Within DFT (PBEsol), Al₈WMo₅ in No. 38 (remark: doubtful: the cell and its end members may not have kept one structure) is found to have an energy of mixing from W3Al4 and Mo3Al4 in the I4/mmm structure of -2.780 meV/atom.